Simulation summary

When an F atom (bonded to Mo, and to Ga of the surface; one of 3 alike) of intact adsorbed MoF6 on bare β-Ga2O3(010) (coverage 0.73 per nm²) is calculated with HSE06 ΔSCF on r2SCAN+rVV10 geometries (remark: not checked against measurements; the surface is metastable, as it has a lower form; partly dissociated, with a bond stretched by over 18%; at best metastable, as a reacted form is lower; a bond of the surface opens), the chemical shift ΔE_b of the fluorine 1s binding energy relative to fluorine bonded to molybdenum in MoF6 vapour is -2.21 eV.
We ran r2SCAN+rVV10 on Pd incorporated on the Bi sublattice in rhombohedral Bi2Se3 (remark: this charge state isn't settled) and found that its shortest Pd–Se bond length, q = -1 is 2.50 Å and its Pd dopant offset from the lattice site at q = -1 is 0.33 Å.
When a C–Sn defect pair (C_O–Sn_Hf) in m-HfO2 (charge +1, spin 1/2, on the O site with 3 Hf at a mean 2.08 Å, about C1 symmetry, nucleus: Hf with 7 O at 2.04 to 2.25 Å, 3.07 Å from the atom with the most spin) is calculated with HSE06 (remark: this charge is never the stable one; the isotropic part lacks core polarization), the isotropic hyperfine coupling constant of ¹⁷⁷Hf is 20.1 MHz and the ¹⁷⁷Hf anisotropic hyperfine parameter b (A∥ = a + 2b) is 1.54 MHz.
When the decomposition of surface-bound SiHBr2 to surface-bound SiBr2 and hydrogen adatom on W(110) is calculated with optB88-vdW//rev-vdW-DF2 (remark: the same calculation in rev-vdW-DF2 missed its lab check; a reactant or product has no intact minimum; further bonds break past the saddle), the reaction barrier measured from the adsorbed reactant is 0.13 eV.
We ran rev-vdW-DF2 on the band of the O-H stretch of weakly hydrogen-bonded OH bonded to two Al (mixed with the O-H stretch of hydrogen-bonded OH bonded to two Al; one mode per cell) at the reacting site after the step O-H* + SiH2Cl2 → O-SiH2Cl* + HCl on hydroxylated α-Al2O3(0001), with 15.3 bridging OH per nm² (1.4 nm² cell) (remark: such values missed their lab check in r2SCAN+rVV10; the product may have lower forms) and found that its harmonic frequency is 3660 cm⁻¹.
When substitutional vanadium on the silicon site in the vicinity of the polar-face 4H-SiC/SiO2 interface (C-coordinated site (CN = 4) in 4H-SiC, d = 1.3 Å from interface 2, (000-1) C face in contact with SiO2) is calculated with HSE06 (remark: one site in one model), the total spin magnetization in charge state -2 is 1 μ_B, the distance from the V atom to its nearest bonded neighbor, C, in the -2 charge state is 1.903 Å, the IAO partial charge on V (charge state -2) is 1.21 e and the largest atomic Hirshfeld spin population, on V, charge state -2 is 1.00 μ_B.
We ran r2SCAN on S on N's site next to a vacancy of Ga in wurtzite GaN (P63mc) (charge -1, C1 but nearly Cs symmetry, local vibrational mode: the 2nd highest of 4, in a phonon gap) and found that its angle between the c axis and the displacement of the defect S atom is 43 deg.
When MgZnO2 (Pmc21) with 6.25% of the Zn sites occupied by Ge (1.3×10²¹ cm⁻³) (ordered alloy, charge-neutral dopants repeated periodically, cell at the pristine-host r2SCAN lattice, dopant site symmetry m (Cs), spin-orbit omitted) is calculated with LAK on r2SCAN geometries (remark: not checked against measurements; another form is close in energy, and other methods may prefer it), the calculated second in-gap impurity band from the bottom, centroid E − E_VBM is 1.59 eV, the calculated second-lowest in-gap impurity band bottom above the VBM is 1.43 eV, the calculated upper band edge of the 2nd-lowest gap impurity band above the VB edge is 1.63 eV, the fraction of states filled in the second-lowest impurity band in the band gap is 100 %, the on-site Ge contribution to the second-lowest impurity band in the forbidden gap is 26 % and the share on Ge's neighbours of the second-lowest impurity band in the gap is 50 %.
When a Cl atom (bonded to Mo) of intact adsorbed MoO2Cl2 on wurtzite ZnO(10-10) bearing 11.9 F per nm² after fluorination (adsorption density 0.75 nm⁻²) is calculated with r2SCAN ΔSCF on r2SCAN+rVV10 geometries (remark: its lab check passed, but had no case like this; the surface is metastable, as it has a lower form; partly dissociated, with a bond stretched by over 18%; at best metastable, as a reacted form is lower; a bond of the surface opens), the Cl 2p3/2 BE (vs. E_vac of the adsorbate-free surface, one-point calibration to experiment) is 205.09 eV.
We ran HSE06 on a vacant La site in rhombohedral LaAlO3 (R-3c) (spin state with total moment 5 μB for defect charge +2 and 4 μB for defect charge +1) (remark: such values missed their lab check) and found that its effective harmonic phonon energy of the q = +2 potential energy curve in the +2/+1 configuration coordinate diagram is 23 meV, its reorganization energy in charge state +1, from the optimized geometry of charge state +2 is 0.98 eV, its dimensionless Huang–Rhys coupling constant S for the defect relaxing in charge state +1 from its charge +2 geometry is 29, its effective harmonic phonon energy of the q = +1 potential energy curve in the +2/+1 configuration coordinate diagram is 26 meV and its spectral width of the emission at T = 0 K (e⁻ capture, initial q = +2) is 0.42 eV.
We ran r2SCAN on Ge on Zr's site next to Ge on Zr's site in monoclinic ZrO2 (P21/c) (charge -2, atom: Ge with 3 O at 1.93 to 2.03 Å, part of the defect) and found that its QTAIM atomic charge of Ge in the ground state is 1.41 e.
We ran r2SCAN+rVV10 on the reaction O-H* + InCl3 → O-InCl2* + HCl (first ligand exchange) on hydroxylated bixbyite In2O3(111) with 3.4 bridging OH/nm² (surface supercell of 1.78 nm²) and found that its new In-O bond length in the product is 2.14 Å.
We ran r2SCAN on r2SCAN+rVV10 geometries on intact adsorbed HfCp(NMe2)3 on F/a-SiO2 at 4.1 F atoms nm⁻² (adsorption density 0.69 nm⁻²) (remark: one small patch, and a learned potential made the glass; the surface is metastable, as it has a lower form) and found that its change in the vacuum energy level from the adsorbate-free to the adsorbate-covered surface is -0.98 eV.
We ran r2SCAN on an O atom (bonded to 2 In and 1 Ga; 3.24 Å from the defect) at an O vacancy (charge +2; the missing O was bonded to 2 In and 1 Zn; nearest metals Zn at 1.9 Å, In at 2.2 Å, In at 2.3 Å, In at 3.2 Å and In at 3.5 Å) in amorphous oxide with a metal composition of In:Ga:Zn = 10:1:1 (remark: not checked against measurements; a learned potential made the glass; without the cell's charged background, about 0.2 eV higher per unit of positive charge; with the core hole its sign may differ) and found that its initial-state contribution to the O 1s binding energy shift from the average over O atoms in the defect-free film is 0.48 eV and its initial-state oxygen 1s core-electron binding energy minus that of the same atom without the defect is 0.23 eV.
We ran r2SCAN+rVV10 on rescaled r2SCAN geometries on interstitial O in ZrC (Fm-3m) (O takes a site of C and pushes that atom out, under 1 bar of O2, if no compound forms) (remark: not checked against measurements; beyond the dilute limit, so only a formal value) and found that its log₁₀ solubility of O (O/host atomic ratio) at 100 °C is 15.1, its log₁₀ solubility of O (O/host atomic ratio) at 400 °C is 6.9 and its log₁₀ solubility of O (O/host atomic ratio) at 800 °C is 3.2.
When Hf-site Zn in free-standing 1T-HfS2 single layer is calculated with HSE06 (remark: not checked against measurements), the formation energy when neutral (from hcp Zn and hcp Hf) is 5.60 eV.
We ran DD-RSH-CAM on W incorporated on the Hf sublattice in HfZrO4 (Cmmm) and found that its shortest W–O bond length, q = -3 is 2.02 Å and its W dopant offset from the lattice site at q = -3 is 0.27 Å.
When a vacancy–H defect pair (Va_Si–H_i) in beta-Si3N4 (spin state with total moment 1 μB for defect charge 0 and 0 μB for defect charge -1) is calculated with HISS (remark: such values missed their lab check), the reorganization energy in charge state 0, from the optimized geometry of charge state -1 is 0.95 eV, the dimensionless Huang–Rhys coupling constant S for the defect relaxing in charge state 0 from its charge -1 geometry is 12, the effective harmonic phonon energy of the q = 0 potential energy curve in the 0/-1 configuration coordinate diagram is 75 meV, the reorganization energy in charge state -1, from the optimized geometry of charge state 0 is 1.01 eV, the dimensionless Huang–Rhys coupling constant S for the defect relaxing in charge state -1 from its charge 0 geometry is 11 and the effective harmonic phonon energy of the q = -1 potential energy curve in the 0/-1 configuration coordinate diagram is 82 meV.
When Ir substituting for one Ti atom 1.3 Å beneath the Si-terminated (021) surface of C49-TiSi2 (lattice constants in the order a < c < b) is calculated with BEEF-vdW on rescaled rev-vdW-DF2 geometries (remark: the same calculation in rev-vdW-DF2 missed its lab check on pure metals; the real surface would probably be partly covered by its own adatoms), the Ir_Ti defect formation energy with chemical potentials from solid Ir and solid Ti is 1.20 eV and the segregation energy relative to the equivalent site 4.5 Å below the surface (negative if this site is favored) is -0.93 eV.
We ran RPBE on N diffusion along the Σ5 (310)[001] symmetric tilt grain boundary in fcc Rh (remark: the same calculation in r2SCAN missed its lab check) and found that its barrier to interstitial diffusion of N along [001] is 0.55 eV and its barrier to interstitial diffusion of N along [1-30] is 0.87 eV.
We ran r2SCAN on an O atom (bonded to 3 In and 1 Ga at 2.00 to 2.26 Å) in amorphous InGaO_x (In/Ga = 3/1) (defect-free, melt-quenched sample 5) (remark: such values missed their lab check; a learned potential made the glass) and found that its C_Q(¹⁷O) is -0.84 MHz and its electric field gradient asymmetry parameter is 0.73.
We ran rev-vdW-DF2 on the reaction Ir(cod)(Cp)* → Ir(cod)* + (Cp)* on Ir(111) precovered with 7.4 O per nm² (1.61 nm² cell, cod: 1,5-cyclooctadiene) (remark: this method missed its lab check on clean surfaces' barriers; DFT didn't follow the whole path; the clean surface's value is doubtful; it binds differently on the clean surface) and found that its difference in gas-referenced transition-state energy between the covered and clean surfaces (covered − clean) is 0.42 eV.
When Ni(iPr-amd)2 adsorbed on Al/Ni-terminated NiAl(110) precovered with 8.5 H per nm² (1.64 nm² cell, iPr-amd: N,N'-diisopropylacetamidinate) is calculated with optB88-vdW//rev-vdW-DF2 (remark: the same calculation in rev-vdW-DF2 missed its lab check on clean surfaces), the adsorption energy, with more negative values meaning stronger binding is -1.93 eV and the adsorption energy penalty vs. the clean surface (positive = weaker binding) is 0.43 eV.
When the W/o-ZrO2/W stack in short circuit ((001)-oriented Pca2_1 film, (110)-oriented metal) (8 cation planes thick, bcc W strained to fit the film, abrupt single-domain model, polarization counted from cubic fluorite, with 1/2 O added and 1/2 H added for each outermost cation at its top interface, polarized toward the top interface) is calculated with RPBE on r2SCAN+rVV10 geometries (remark: not checked against measurements), the n-type Schottky barrier shift at the top interface with respect to the stoichiometric case is -0.55 eV.
When an O atom (bonded to 2 In and 1 Ga; to 3 In and 1 Ga without the defect; 2.83 Å from the defect) at an O vacancy holding one H (charge +1; as H on metal; the missing O was bonded to 1 In and 2 Ga; nearest metals In at 1.6 Å, Ga at 1.9 Å, Ga at 3.2 Å, In at 3.2 Å and Ga at 3.3 Å) in amorphous InGaO_x (In/Ga = 2/1) is calculated with LAK on r2SCAN geometries (remark: such values missed their lab check; a learned potential made the glass; includes a lasting rearrangement of the glass), the C_Q(¹⁷O) is 4.69 MHz.
When a free-standing (100) film of 6 cation layers cut from β (C2/m) Ga2O3 (indexed on a 12.2 × 3.0 × 5.8 Å cell, 2×1 cell, bare, doped with 1 Mg for Ga and 1 interstitial H per 35 Å² cell, dopants in the outermost cation layer) is calculated with r2SCAN+rVV10 (remark: not checked against measurements), the average ECN of Mg is 4.9, the average Mg bond length is 2.041 Å, the mean Mg Bader charge is 1.70 e, the distance between the closest pair of Mg and H atoms is 2.75 Å and the change in bond vectors far from the dopant atoms (mean) is 0.00 Å.
When zinc interstitial near the heterointerface of an amorphous HfO2 film on amorphous InGaZn4O7 (7.1 Å into the amorphous InGaZn4O7 from interface 2, bonded to 4 O + 1 Zn at charge +2) is calculated with HSE06 (remark: one site in one model), the total spin magnetization in charge state +2 is 0.00 μ_B, the distance from the Zn atom to its nearest bonded neighbor, O, in the +2 charge state is 1.928 Å and the IAO partial charge on Zn (charge state +2) is 1.47 e.
When an ordered monolayer of the carboxylic acid C7H6O2 (R-COOH → RCOO* + ½ H2, R = phenyl) on Cu(110) (clean surface) (coverage 3.19 molecules nm⁻², 2 per surface cell) is calculated with rev-vdW-DF2 (remark: not checked against measurements), the WF of the uncoated surface is 4.73 eV.
We ran PBEsol + non-self-consistent spin-orbit coupling on rescaled r2SCAN geometries on an unsupported 1.75-nm-thick nanosheet with (100) faces, made of CoSi (P213) (32 at. layers, each face Co/Si-term. and cut 0.87 Å above next Co/Si layer, ordered F(ads) on top face, 5.2 at./nm², T = 300 K, I ∥ lower-conductance in-plane <100>) (remark: not checked against measurements; functionals differ widely on its moments) and found that its ballistic electrical conductance per unit width with a rigid -0.2 eV shift of the Fermi level is 4.96 G₀/nm, its ballistic electrical conductance per unit width with a rigid -0.1 eV shift of the Fermi level is 4.08 G₀/nm, its ballistic electrical conductance per unit width with a rigid +0.1 eV shift of the Fermi level is 3.92 G₀/nm and its ballistic electrical conductance per unit width with a rigid +0.2 eV shift of the Fermi level is 3.57 G₀/nm.
When a Ga–vacancy defect pair (Ga_Si–Va_Si) in 4H-SiC (P63mc) (hh configuration (hexagonal Si site + hexagonal Si site), total magnetic moment 2 μB for q = -1 and 3 μB for q = -2) is calculated with HISS (remark: the same atoms are lower as another defect; the spin is unsure; may be a broken-symmetry spin state; the pair isn't bound at some charges; such values missed their lab check), the reorganization energy in charge state -1, from the optimized geometry of charge state -2 is 0.26 eV, the dimensionless Huang–Rhys coupling constant S for the defect relaxing in charge state -1 from its charge -2 geometry is 3.9, the effective harmonic phonon energy of the q = -1 potential energy curve in the -1/-2 configuration coordinate diagram is 55 meV, the reorganization energy in charge state -2, from the optimized geometry of charge state -1 is 0.26 eV, the dimensionless Huang–Rhys coupling constant S for the defect relaxing in charge state -2 from its charge -1 geometry is 3.9 and the effective harmonic phonon energy of the q = -2 potential energy curve in the -1/-2 configuration coordinate diagram is 54 meV.
We ran rev-vdW-DF2 on dissociation of surface-bound cyclo[CH(CH2CH3)CH2CH2CH2CH2] into cyclo[C(CH2CH3)CH2CH2CH2CH2]* and H* on Ni2Al3(10-11) terminated by Al (remark: not checked against measurements) and found that its ΔE of reaction with adsorbates at infinite separation is -0.24 eV.
When an O atom (bonded to 1 Ga and 2 Zn; 3.11 Å from the defect) at interstitial H (charge -1; as a hydroxyl; nearest metals Zn at 2.4 Å, Ga at 2.5 Å, Ga at 2.6 Å, Zn at 2.6 Å and Ga at 2.9 Å) in amorphous Ga-Zn oxide (Ga:Zn = 1:1) is calculated with r2SCAN (remark: such values missed their lab check; a learned potential made the glass; metals trap two of the electrons; the sign means little, as η is near 1), the C_Q(¹⁷O) is 4.23 MHz and the electric field gradient asymmetry parameter is 0.94.